formula	system	functional	remark	result
B in place of one Si atom in the top plane of the Ru/Si-terminated CsCl-type RuSi(110) surface	-	RPBE on rescaled rev-vdW-DF2 geometries	the same calculation in rev-vdW-DF2 missed its lab check on pure metals	formation energy of substitutional B at the Si site relative to BH3(g) − 3/2 H2(g) and Si(s) 1.26 eV; ΔE_seg (this site minus the equivalent site at 4.2 Å depth) 0.46 eV
Ni/Si-terminated NiSi(010) with one Si atom 5.0 Å below the surface replaced by P	c > a > b cell setting	rev-vdW-DF2	this method missed its lab check on pure metals	formation energy of substitutional P at the Si site relative to PH3(g) − 3/2 H2(g) and Si(s) -0.18 eV
Si-terminated NbSi2(10-12) with one Nb atom 4.1 Å below the surface replaced by W	-	rev-vdW-DF2	this method missed its lab check on pure metals	reaction energy ΔE for host + W(s) → W-substituted host + Nb(s) 0.75 eV
single W dopant replacing a host atom 4.6 Å under the Ru(10-10) surface	-	BEEF-vdW on rescaled rev-vdW-DF2 geometries	the same calculation in rev-vdW-DF2 missed its lab check on pure metals	reaction energy ΔE for host + W(s) → W-substituted host + Ru(s) -0.25 eV
Al-terminated Al3Ta(110) with one Ta atom 1.3 Å below the surface replaced by Hf	-	RPBE on rescaled rev-vdW-DF2 geometries	the same calculation in rev-vdW-DF2 missed its lab check on pure metals	reaction energy ΔE for host + Hf(s) → Hf-substituted host + Ta(s) -0.28 eV; ΔE_seg (this site minus the equivalent site at 4.0 Å depth) -0.14 eV
fluorine replacing one silicon atom 2.3 Å beneath the tetragonal MoSi2(110) surface terminated by molybdenum and silicon	-	RPBE on rescaled rev-vdW-DF2 geometries	the same calculation in rev-vdW-DF2 missed its lab check on pure metals	formation energy of substitutional F on the Si site relative to HF(g) − 1/2 H2(g) and Si(s) 3.79 eV; ΔE_seg (this site minus the equivalent site at 4.5 Å depth) 0.08 eV
(111) face of molybdenum with one bromine atom incorporated substitutionally in its first atomic layer	relaxed Br position: off-site	rev-vdW-DF2	this method missed its lab check on pure metals; metastable, as the impurity lies lower away from the site	formation energy of substitutional Br on the Mo site relative to HBr(g) − 1/2 H2(g) and Mo(s) -1.65 eV; ΔE_seg (this site minus the equivalent site at 5.2 Å depth) -5.38 eV
one substitutional boron atom on the titanium sublattice 2.8 Å beneath the Si/Ti-terminated (131) facet of TiSi2 in the C54 structure	axis convention a < b < c, B relaxes away from the substitutional site	r2SCAN+rVV10 on rescaled rev-vdW-DF2 geometries	the same calculation in rev-vdW-DF2 missed its lab check on pure metals; a host atom moved far off its site; metastable, as the impurity lies lower away from the site	formation energy of substitutional B at the Ti site relative to BH3(g) − 3/2 H2(g) and Ti(s) 3.28 eV
substitutional Al (Si site, 2.6 Å deep) in Si-terminated RhSi(011) (MnP prototype)	c > a > b cell setting	rev-vdW-DF2	this method missed its lab check on pure metals	reaction energy ΔE for host + Al(s) → Al-substituted host + Si(s) 0.10 eV; ΔE_seg (this site minus the equivalent site at 4.2 Å depth) -0.12 eV
Hf substituting for one Si atom at a depth of 0.5 Å in Si-terminated tetragonal WSi2(112)	-	BEEF-vdW on rescaled rev-vdW-DF2 geometries	the same calculation in rev-vdW-DF2 missed its lab check on pure metals	reaction energy ΔE for host + Hf(s) → Hf-substituted host + Si(s) 0.06 eV; ΔE_seg (this site minus the equivalent site at 4.4 Å depth) -1.25 eV
Si-terminated Mo3Si(110) with one Mo atom 0.6 Å below the surface replaced by Zn	-	r2SCAN+rVV10 on rescaled rev-vdW-DF2 geometries	the same calculation in rev-vdW-DF2 missed its lab check on pure metals	reaction energy ΔE for host + Zn(s) → Zn-substituted host + Mo(s) 0.76 eV; ΔE_seg (this site minus the equivalent site at 4.1 Å depth) -0.96 eV
substitutional copper impurity on a host site 0.7 Å below the stepped (211) face of iridium	-	rev-vdW-DF2	this method missed its lab check on pure metals	reaction energy ΔE for host + Cu(s) → Cu-substituted host + Ir(s) 0.02 eV; ΔE_seg (this site minus the equivalent site at 4.6 Å depth) -0.57 eV
substitutional I on one Si site 4.5 Å below the Si-terminated CoSi2(111) surface	-	rev-vdW-DF2	this method missed its lab check on pure metals; the thin clean slab is slightly more stable with its upper planes slid	formation energy of substitutional I on the Si site relative to HI(g) − 1/2 H2(g) and Si(s) 3.29 eV; ΔE_seg (this site minus the equivalent site at 6.1 Å depth) -0.01 eV
(100) face of rhodium with one magnesium atom incorporated substitutionally in its first atomic layer	-	r2SCAN+rVV10 on rescaled rev-vdW-DF2 geometries	the same calculation in rev-vdW-DF2 missed its lab check on pure metals	reaction energy ΔE for host + Mg(s) → Mg-substituted host + Rh(s) -1.60 eV; ΔE_seg (this site minus the equivalent site at 3.7 Å depth) -0.99 eV
Cl in place of one Al atom 2.3 Å below the Al-terminated θ-CuAl2(001) surface	Cl relaxes off the site	BEEF-vdW on rescaled rev-vdW-DF2 geometries	the same calculation in rev-vdW-DF2 missed its lab check on pure metals; metastable, as a structure with a displaced host atom lies over 1 eV lower	formation energy of substitutional Cl on the Al site relative to HCl(g) − 1/2 H2(g) and Al(s) 2.14 eV; ΔE_seg (this site minus the equivalent site at 4.7 Å depth) 0.28 eV